amorphous InGaZnO₄ (a-InGaZnO₄), O atom (bonded to 2 In and 1 Zn; 3.71 Å from the defect) at an O vacancy (charge 0; the missing O was bonded to 2 In and 1 Zn; nearest metals In at 1.7 Å, In at 2.0 Å, Zn at 2.6 Å, Ga at 3.4 Å and Ga at 3.7 Å) by r2SCAN (remark: such values missed their lab check; a learned potential made the glass) => ¹⁷O quadrupolar coupling constant C_Q 5.01 MHz, quadrupole asymmetry parameter η 0.39